DFT results

Q: What does DFT-PBEsol give for ordered AuGaTe1.5Se0.5 (C2) (-1.2% biaxial strain in the (001) plane)?
A: The min. optical phonon freq. at Γ (imag. as negative) is 13.33 cm^-1.

Task: estimate the MACE-MPA-0 (machine-learned potential) result for HfZrMoCo (P4mm).
Answer: min. optical phonon freq. at Γ (imag. as negative) 81.55 cm^-1

Task: estimate the DFT-PBEsol result for ordered In0.8Al0.2P0.8As0.2 (Imm2) (+1.5% biaxial strain in the (010) plane).
Answer: min. optical phonon freq. at Γ (imag. as negative) 50.05 cm^-1

Task: estimate the DFT-HSE06 result for eta-AuSn4 (Ccce).
Answer: min. optical phonon freq. at Γ (imag. as negative) 33.28 cm^-1